With rev-vdW-DF2, we obtain for the reaction SiI3N(C(CH3)(NCH(CH3)2))(CH(CH3)2)* → SiI2N(C(CH3)(NCH(CH3)2))(CH(CH3)2)* + I* on Ni/Si-terminated NiSi(010) (axes b < a < c) (remark: this method missed its lab check; the surface itself rearranges; a lower, chelated state may have been missed) a transition-state energy relative to the adsorbed reactant of 0.21 eV.
With r2SCAN+rVV10//rev-vdW-DF2, we obtain for the reaction Pt(CH2CHCH2)2* → Pt(CH2CHCH2)* + CH2CHCH2* on Si-terminated PtSi(011) (axes b < a < c) precovered with 3.8 CH3 per nm² (1.58 nm² cell) (remark: the same calculation in rev-vdW-DF2 missed its lab check on clean surfaces' barriers; the layer rearranges into a higher form than its reference, and a lower one may exist; only an estimate, as no saddle converged) a transition-state energy relative to the adsorbed reactant of 0.46 eV, a transition-state energy referenced to the vapour-phase reactant of -2.24 eV and a ΔΔE_TS (covered − clean, each vs. gas phase) of 1.64 eV.
With r2SCAN+rVV10//rev-vdW-DF2, we obtain for the reaction TiBr4* → TiBr3* + Br* on Al-terminated γ-TiAl(110) precovered with 6.6 C2H5 per nm² (1.37 nm² cell) (remark: the same calculation in rev-vdW-DF2 missed its lab check on clean surfaces' barriers; the surface itself rearranges; the energy of spin polarization is rev-vdW-DF2's; the program warned about an electronic state; the barrier may be too high, as the path starts above the reactants' lowest state; the layer rearranges into a higher form than its reference, and a lower one may exist; may include a further rebuilding of the surface; the slab's lower magnetic state isn't used) a transition-state energy relative to the adsorbed reactant of 2.08 eV.
Calculations on the reaction Ru(tmm)* → Ru* + tmm* on Al/Ru-terminated RuAl(110) (tmm: trimethylenemethane) with r2SCAN+rVV10//rev-vdW-DF2 (remark: the same calculation in rev-vdW-DF2 missed its lab check; the slab's lower magnetic state isn't used) yield a transition-state energy relative to the adsorbed reactant of 0.96 eV.
Calculations on the reaction CpH* → (Cp)* + H* on Si/Ti-terminated Ti5Si3(0001) with optB88-vdW//rev-vdW-DF2 (remark: the same calculation in rev-vdW-DF2 missed its lab check; the program warned about an electronic state) yield a transition-state energy relative to the adsorbed reactant of 0.53 eV and a transition-state energy referenced to the vapour-phase reactant of -1.57 eV.
Calculations on Ni(CH2CHCH2)2* dissociation to Ni(CH2CHCH2)* and CH2CHCH2* on Al–Ni-terminated NiAl(110) with an adlayer of 12.8 Al atoms nm⁻² (lateral cell area: 0.94 nm²) with optB88-vdW//rev-vdW-DF2 (remark: the same calculation in rev-vdW-DF2 missed its lab check on clean surfaces' barriers; the surface itself rearranges; the top lies below the separated reactants or products) yield a transition-state energy relative to the adsorbed reactant of -0.02 eV and a transition-state energy referenced to the vapour-phase reactant of -2.12 eV.
With r2SCAN+rVV10//rev-vdW-DF2, we obtain for the surface reaction cyclo[CH(SiCl2)CHCHCHCH]* → cyclo[CH(SiCl)CHCHCHCH]* + Cl* over the Si-terminated (110) plane of Mo5Si3 (remark: the same calculation in rev-vdW-DF2 missed its lab check; the barrier may be too low, as DFT didn't follow the whole path) a transition-state energy relative to the adsorbed reactant of 0.44 eV.
With RPBE//rev-vdW-DF2, we obtain for the reaction Si2Cl6* → 2 SiCl3* on Co/Si-terminated CoSi(100) precovered with 0.6 iPr-dad per nm² (1.56 nm² cell, iPr-dad: 1,4-diisopropyl-1,4-diazabutadiene) (remark: an adsorbed state may be short-lived; the saddle is mainly another motion than the bond's breaking; further bonds break past the saddle; the reactant is unbound in this method, so this means little) a transition-state energy relative to the adsorbed reactant of 0.36 eV.
Calculations on Al(C2H5)3* → Al(C2H5)2* + C2H5* on the (001) face of θ-CuAl2, Al-terminated, with 1.1 hfac nm⁻² preadsorbed (1.83 nm² cell, hfac: hexafluoroacetylacetonate) with RPBE//rev-vdW-DF2 (remark: the surface itself rearranges; the reactant is unbound in this method, so this means little) yield a transition-state energy relative to the adsorbed reactant of 0.12 eV.
With r2SCAN+rVV10//rev-vdW-DF2, we obtain for decomposition of RuF5* to RuF4* + F* on Ru/Si-terminated RuSi(110) in the CsCl structure type, preloaded with 6.2 Cl/nm² (lateral cell area: 0.97 nm²) (remark: the same calculation in rev-vdW-DF2 missed its lab check on clean surfaces' barriers; the surface itself rearranges; an adsorbed state may be short-lived; the saddle has no imaginary mode on a rigid slab; the search may have missed a lower arrangement of the layer) a transition-state energy relative to the adsorbed reactant of 0.03 eV.
With r2SCAN+rVV10//rev-vdW-DF2, we obtain for the reaction (CH3)2NNH2* → CH3N(CH2)NH2* + H* on Ir(111) precovered with 2.9 CH2CHCH2 per nm² (1.03 nm² cell) (remark: the same calculation in rev-vdW-DF2 missed its lab check on clean surfaces' barriers; the layer rearranges into a higher form than its reference, and a lower one may exist) a transition-state energy relative to the adsorbed reactant of 0.61 eV and a ΔΔE_TS (covered − clean, each vs. gas phase) of 0.66 eV.
With RPBE//rev-vdW-DF2, we obtain for the reaction Cu(Me-amd)* → Cu(CH3NC(CH3)NCH2)* + H* on Al/Cu-terminated η2-CuAl(001) (axes b < c < a) (Me-amd: N,N'-dimethylacetamidinate) (remark: the barrier may be too low, as DFT didn't follow the whole path) a transition-state energy relative to the adsorbed reactant of 1.39 eV and a transition-state energy referenced to the vapour-phase reactant of -1.69 eV.